formula & symmetry & theory & remark & highest zone-center phonon [cm-1] \\
\hline
Ta$_2$W$_2$S$_7$Se & #156 & r2SCAN+D3(BJ) & without LO-TO splitting & 424 \\